1. Fe7WP12O48 (space group P1): r2SCAN+U magnetization 0.13 T, spin polarization of the density of states at the Fermi level -90 %
2. Heusler SnNi2Mg: r2SCAN imaginary part of the dielectric constant due to interband transitions at 0.5 eV 6.5, imaginary part of the dielectric constant due to interband transitions at 0.75 eV 2.9, imaginary part of the dielectric constant due to interband transitions at 1 eV 3.9, imaginary part of the dielectric constant due to interband transitions at 1.25 eV 5.0, imaginary part of the dielectric constant due to interband transitions at 1.5 eV 6.7, imaginary part of the dielectric constant due to interband transitions at 2 eV 9.3
3. Pt4Y3Ca (space group I4/mmm): r2SCAN EFG tensor eigenvalue V_zz for Ca 0.08 ×10²¹ V/m², asymmetry parameter of the electric field gradient at Ca 0.00, Ca NQCC (absolute value) 0.077 MHz, highest pure quadrupole resonance frequency of calcium 0.016 MHz
4. Fe4Sb3 (space group C2/m): r2SCAN ρ × λ (worst axis) 30.4 ×10⁻¹⁶ Ω m², degree of spin polarization of the current 79 %
5. RaPbSe2 (space group Pmm2): r2SCAN+rVV10 shifted to the HSE06 gap n_∞ 2.84, electronic part of the relative permittivity (ε_el) 8.04, index of refraction n for 589 nm light 3.55, Δn(λ → ∞) 0.351, birefringence (λ = 589 nm) 1.063, optical absorption edge at 1 μm⁻¹ (direct transitions only) 1.72 eV
6. Cr4BaS7 (space group P2_1/c): r2SCAN nearest-neighbour Cr–S distance 2.34 Å, nearest-neighbour Ba–S distance 3.12 Å
7. Pd2AuSe3 (space group P-3m1): r2SCAN electron occupation of the 4d subshell per palladium atom 8.9, band center ε_4d − E_F of occupied Pd states -3.14 eV, electron occupation of the 5d subshell per gold atom 9.7, band center ε_5d − E_F of occupied Au states -3.33 eV, electron occupation of the 4p subshell per selenium atom 4.3, band center ε_4p − E_F of occupied Se states -3.20 eV
8. In4Ba (space group P-1): r2SCAN E_f -0.5 eV atom⁻¹
9. Nb2PaK3O9 (space group P-3m1): r2SCAN average Bader volume per K atom 16.7 Å³, average Bader volume per Pa atom 15.3 Å³, average Bader volume per Nb atom 9.0 Å³, average Bader volume per O atom 14.0 Å³
10. AgPd2Sr5 (space group I4/mcm): r2SCAN V/N 33 Å³/atom
11. AlInCu2Se4 (space group I-4): r2SCAN shifted to the HSE06 gap n_∞ 2.72, electronic part of the relative permittivity (ε_el) 7.41, index of refraction n for 589 nm light 3.00, Δn(λ → ∞) 0.023, birefringence (λ = 589 nm) 0.036, optical absorption edge at 1 μm⁻¹ (direct transitions only) 1.50 eV
12. CoCsCl3 (space group P6_3/mmc): r2SCAN+U+rVV10 bandgap pressure coefficient α_P -63.7 meV/GPa, theoretical volumetric deformation potential of the energy gap 1.40 eV, theoretical derivative of the smallest direct gap with respect to ln V 1.36 eV, d ln M/d ln V 0.04, bulk modulus B 21.9 GPa
13. Zn2MgSc (space group Fm-3m): r2SCAN reflectance at 450 nm 44 %, reflectance at 550 nm 42 %, reflectance at 633 nm 51 %, reflectance at 650 nm 52 %
14. AgPd9Mn2 (space group P4/mmm): r2SCAN bulk modulus B_0 161 GPa
15. ScCuTlSe3 (space group P2_1/m): r2SCAN+rVV10 D(E_F) 0.44 per eV per atom
16. Pd2La2O7 (space group Fd-3m): r2SCAN splitting of the top two valence bands 0.00 eV
17. ZnSeF (space group C2): r2SCAN m_e* (DOS) 1.4 m_0, effective DOS N_c (T = 300 K) 4.1e+19 cm⁻³, energy distance from the lowest conduction band to the next 2.36 eV, effective mass (holes) 1.7 m_0, effective hole mass for density of states calculations 4.2 m_0, valence band effective density of states N_v at 300 K 2.2e+20 cm⁻³
18. Ir5MnHf6 (space group Immm): r2SCAN EFG tensor eigenvalue V_zz for Mn 0.98 ×10²¹ V/m², asymmetry parameter of the electric field gradient at Mn 0.94, Mn NQCC (absolute value) 7.79 MHz, highest pure quadrupole resonance frequency of manganese 2.08 MHz
19. GaZn2CuLa (space group Imm2): r2SCAN bulk modulus B_0 83 GPa
20. CsZn4BO11P2 (space group P2_1/m): HSE06 theoretical electronic band gap 5.5 eV
21. CoMgO2 (space group P2_1/m): r2SCAN+U b-axis electron effective mass 4.4 m_0
22. ZnPd6Nb (space group P4/mmm): r2SCAN E_f -0.5 eV atom⁻¹
23. UNiSe3 (space group Pnma): r2SCAN ħω_p 0.22 eV, √⟨v_F²⟩ 1.04 ×10⁵ m/s, plasma frequency along the direction where it is lowest 0.21 eV, maximum Drude plasma frequency 0.24 eV, degree of spin polarization of the current 47 %
24. ReYB4 (space group Pbam): r2SCAN E_f -0.6 eV atom⁻¹